{"formula": "fluorinated (0001)-oriented alpha-phase Al2O3, fluorine areal density 15.3×10¹⁴ cm⁻²", "case": "ligand transfer F* + AlCl(CH3)2 → Cl* + AlF(CH3)2, which hands Cl to a top Al atom (originally bonded to 3 O and 3 F; already with 2 Cl in place of as many F), 1.37 nm² surface cell", "xc": "r²SCAN+rVV10", "remark": "not checked against measurements; a state may be metastable", "ΔE_rxn (separated reactants → separated products, lowest-energy surface configuration found) [eV]": 1.22}
{"formula": "Mo(110), with half a layer of O in threefold hollows (2×1)", "case": "band of the antisymmetric Mo-O stretch of O bonded to three Mo (the lower in wavenumber of 2 such; 8 modes per cell), cell area 1.1 nm²", "xc": "r²SCAN+rVV10", "remark": "such values missed their lab check in r2SCAN+rVV10", "lowest harmonic frequency in the band [cm⁻¹]": 374, "harmonic wavenumber of the highest mode in the band [cm⁻¹]": 399}
{"formula": "amorphous In-Ga-Zn-O (In:Ga:Zn = 2:2:1)", "case": "O atom (bonded to 2 In, 1 Ga and 1 Zn; 3.46 Å from the defect) at interstitial H (charge +1; as a hydroxyl; nearest metals Ga at 2.4 Å, In at 2.5 Å, Ga at 2.5 Å, Zn at 2.6 Å and Ga at 2.9 Å)", "xc": "r2SCAN", "remark": "such values missed their lab check; a learned potential made the glass", "¹⁷O quadrupolar coupling constant C_Q [MHz]": 1.54, "EFG asymmetry parameter η": 0.57}
{"formula": "monoclinic hafnium oxide", "sg": "P21/c, No. 14", "case": "La_Hf defect, charge -1, atom: O with 2 Hf at 1.97 to 2.07 Å and 1 La at 2.26 Å, 2.3 Å from the defect", "xc": "HSE06 ΔSCF on r²SCAN geometries", "remark": "such values missed their lab check", "oxygen 1s core-electron binding energy minus its value at the same site in the defect-free lattice [eV]": -0.63, "O 1s core-level shift with respect to the site-averaged pristine bulk value [eV]": -0.89}
{"formula": "Ru", "sg": "P63/mmc", "case": "in shear on (0001) along [1-100], other stresses relaxed", "xc": "PBEsol", "remark": "the same calculation in r2SCAN missed its lab check", "ideal shear strength τ_max (first peak of true stress vs. strain) [GPa]": 18.5}
{"formula": "near-interfacial V_O defect with one N atom added, a-SiO2 on a-InGaZnO4, model #2", "case": "in the amorphous InGaZnO4, 6.6 Å away from interface 1", "xc": "HISS", "remark": "one site in one model; a nearby site is lower; a lower state of another sort isn't counted; includes a wider rearrangement of the stack; not checked against measurements", "E_b(N) at constant q = +1 (vs. free N atom, E_b > 0 means bound) [eV]": 4.97}
{"formula": "gaseous CCl3Br⁺", "case": "doublet, in loosely held pieces, cation of: bromotrichloromethane", "xc": "ωB97X-D3(BJ)", "energy of zero-point vibrations [eV]": 0.240, "lowest normal-mode frequency (harmonic) [cm⁻¹]": 44, "largest harmonic wavenumber [cm⁻¹]": 1024}
{"formula": "aqueous [GeCl6]²⁻", "case": "octahedral, singlet", "xc": "B3LYP-D4/C-PCM with 12 explicit outer waters", "average germanium–chlorine bond length [Å]": 2.342, "count of donated hydrogen bonds to outer-sphere water": 0.00, "number of solute–outer water hydrogen bonds with the solute as acceptor": 8}
{"formula": "amorphous Si3N4 film surface with NH2 and NH site densities of 4.3 and 4.3 nm⁻², respectively", "case": "reaction N-H* + Ru(tmm)(CO)3 → N-Ru(CO)3(tmm·H)* (Ru(tmm)(CO)3 = tricarbonyl(trimethylenemethane)ruthenium) at a full inhibitor layer of butyltrihydroxysilane (bound by Si(nBu)(OH)3 + NH2* → SiC4H11O3* + NH3; 3.4 per nm²), less one molecule per cell,, 1.16 nm² surface unit cell, gas-phase pressure of 10 Pa", "xc": "transition-state theory on ωB97M-V//r²SCAN+rVV10", "remark": "not checked against measurements; its edge-sharing tetrahedra may be unusually reactive; one patch of a glass that a learned potential made; the product can fall back, so it assumes a further step that takes 1 s; the reference layer relaxed to a lower form; the slab has a lower form; with estimated vibrations", "log10 of the site-normalized net reaction rate in s⁻¹ at 150 °C, with competing channels neglected": -19.3, "log10 of the site-normalized net reaction rate in s⁻¹ at 250 °C, with competing channels neglected": -18.2, "log10 of the site-normalized net reaction rate in s⁻¹ at 350 °C, with competing channels neglected": -17.4}
{"formula": "the gas-phase reaction B(nPr)Cl2 → BHCl2 + propene", "xc": "ωB97M-V//PBE0-D3(BJ)", "remark": "this method missed its lab check", "single-step enthalpy barrier at 298 K [kJ/mol]": 155.6, "G_TS − G_reactants at 298 K and 1 bar, single step [kJ/mol]": 159, "G_TS − G_reactants at 500 K and 1 bar, single step [kJ/mol]": 160, "G_TS − G_reactants at 700 K and 1 bar, single step [kJ/mol]": 161}
{"formula": "InGaZnO4 in the amorphous state", "case": "In atom (bonded to 5 O; 2.57 Å from the defect) at interstitial H (charge +1; as a hydroxyl; nearest metals In at 2.6 Å, Ga at 2.7 Å, Zn at 2.7 Å, Zn at 2.8 Å and Ga at 3.0 Å)", "xc": "HSE06 on r²SCAN geometries", "remark": "such values missed their lab check, which had only other elements; a learned potential made the glass", "¹¹⁵In nuclear quadrupole coupling constant (C_Q) [MHz]": -249}
{"formula": "CH2CH* dissociation to CH2C* + H* at the (0001) surface of cobalt", "xc": "harmonic transition-state theory on optB88-vdW//rev-vdW-DF2", "remark": "the same calculation in rev-vdW-DF2 missed its lab check on barriers", "log10 of the rate constant of the forward reaction in s⁻¹ at 200 °C": 11.2, "log10 of the rate constant of the forward reaction in s⁻¹ at 300 °C": 11.6, "log10 of the rate constant of the forward reaction in s⁻¹ at 400 °C": 11.8, "log10 of the reverse rate constant in s⁻¹ at 300 °C, per site at unit coverages": 8.4}
{"formula": "amorphous SiO2 with an areal fluorine density of 4.1 atoms/nm²", "case": "etch step (*O)2SiF2 + HF(g) + HF(g) → (*O)SiF3 + *OH + HF(g) (HF breaking the Si-O back bond, with a second HF as the proton's relay), at the silicon atom that originally has 1.56 and 1.58 Å Si-F bonds and 1.60 and 1.61 Å Si-O bonds, losing the 1.61 Å bond, 1.45 nm² per cell", "xc": "RPBE//r²SCAN+rVV10", "remark": "not checked against measurements; a lower adsorbed state, with the proton already passed, may exist; one patch of a glass that a learned potential made; one site of one small amorphous model; the surface is metastable, as it has a lower form", "pre-reaction coadsorption energy of the two molecules (negative values indicate binding) [eV]": 0.11}
{"formula": "the gas-phase reaction Al(CH3CH(CH2)CH3)2F → Al(CH3CH(CH2)CH3)2 + F", "xc": "ωB97M-V//PBE0-D3(BJ)", "remark": "not checked against measurements", "ΔH_r(T = 298 K) [kJ/mol]": 676.0}
{"formula": "MnP-type nickel monosilicide", "xc": "optB88-vdW//rev-vdW-DF2", "remark": "not checked against measurements", "Gibbs free energy of formation at 200 °C (harmonic approximation) [eV per atom]": -0.422, "Gibbs free energy of formation at 300 °C (harmonic approximation) [eV per atom]": -0.423, "Gibbs free energy of formation at 400 °C (harmonic approximation) [eV per atom]": -0.423}
{"formula": "amorphous In-Ga-Zn-O (In:Ga:Zn = 2:1:1)", "case": "O atom (bonded to 2 In and 1 Ga; 3.15 Å from the defect) at interstitial H (charge -1; as a hydroxyl; nearest metals Ga at 2.4 Å, In at 2.7 Å, In at 2.7 Å, In at 2.8 Å and In at 2.8 Å)", "xc": "r2SCAN", "remark": "not checked against measurements; a learned potential made the glass; metals trap two of the electrons, and in HSE06 such forms are almost never as stable as charge +1; without the cell's charged background, about 0.2 eV higher per unit of positive charge; with the core hole its sign may differ", "ΔE_B(O 1s, initial state) with respect to the pristine-film O average [eV]": -0.31, "initial-state ΔBE(O 1s) vs. the same atom without the defect [eV]": -0.16}
{"formula": "Cu", "sg": "Fm-3m", "case": "free-standing 1.43 nm thick (100) film, 8 atomic layers, 300 K, current along [011], by projection on atomic spheres", "xc": "r2SCAN", "layer-resolved ballistic conductance fraction (layer 1 from the top) [%]": 11.8, "layer-resolved ballistic conductance fraction (layer 2 from the top) [%]": 12.4, "layer-resolved ballistic conductance fraction (layer 3 from the top) [%]": 12.7, "layer-resolved ballistic conductance fraction (layer 4 from the top) [%]": 13.1}
{"formula": "formation of TiF3* and HF* from TiF4* and H* on the Si-terminated (021) surface of C49-TiSi2 (lattice constants a < c < b)", "xc": "RPBE//rev-vdW-DF2", "remark": "this method puts whole depositions too far uphill; the surface itself rearranges", "Δ_rE for separately adsorbed species [eV]": 1.11}
{"formula": "electron-induced ionization and fragmentation of an isolated CF3OCHF2 molecule into a rearranged CHF2O⁺ ion and a neutral CF3 fragment (2 outgoing electrons)", "case": "parent molecule: difluoromethyl trifluoromethyl ether", "xc": "PBE0-D3(BJ)//ωB97X-D3(BJ)", "0 K thermochemical threshold energy [eV]": 11.61}
{"formula": "HfZrO4", "sg": "Pc", "case": "Y on Zr's site next to a vacancy of O, polar orthorhombic phase, Hf and Zr in alternate (001) planes, charge +1, on the O site with 2 Zr at 2.04 to 2.16 Å and 1 Hf at 2.13 Å", "xc": "r2SCAN", "remark": "such values missed their lab check, which had only other elements", "Zr 3d binding energy shift relative to defect-free bulk in the initial-state approximation (single atom 3.1 Å from the defect centre) [eV]": 0.08}
{"formula": "cubic indium phosphide", "sg": "F-43m, No. 216", "case": "P_i defect, charge 0, spin 1/2, about Cs symmetry, nucleus: P with 1 P at 2.13 Å and 3 In at 2.45 to 2.94 Å, part of the defect and with the most spin", "xc": "PBEsol on HSE06 geometries", "N↑ − N↓ in the atom's Voronoi cell [electrons]": 0.492}
{"formula": "AlI adsorbed on Al/Co-terminated CoAl(110)", "xc": "RPBE//rev-vdW-DF2", "remark": "the same calculation in rev-vdW-DF2 missed its lab check", "adsorption energy, with more negative values meaning stronger binding [eV]": -2.67, "formation energy relative to Al(s), HI(g) and H2(g) [eV]": -2.26}
{"formula": "the gas-phase dissociative electron attachment e⁻ + GeH3(NH2) → GeH2(NH2)⁻ + H", "xc": "B2GP-PLYP-D3(BJ)//ωB97X-D3(BJ)", "remark": "not checked against measurements", "0 K thermochemical threshold energy [eV]": 2.06}
{"formula": "reaction 2 Co(iPr-dad)2(g) + 9 Al(N(CH3)2)3(g) → Co2Al9(s) + 14 CH3CHCH2(g) + 35 HCN(g) + 71/2 H2(g) + 9 CH4(g)", "case": "iPr-dad: 1,4-diisopropyl-1,4-diazabutadiene", "xc": "r²SCAN+rVV10//rev-vdW-DF2", "remark": "this method missed its lab check, putting depositions too far uphill", "electronic energy change of the reaction, ΔE [eV]": 79.53, "thermodynamic driving force as ΔG of reaction at 200 °C, each gas at 1 bar [eV]": 9.66, "thermodynamic driving force as ΔG of reaction at 300 °C, each gas at 1 bar [eV]": -2.46, "thermodynamic driving force as ΔG of reaction at 400 °C, each gas at 1 bar [eV]": -14.61}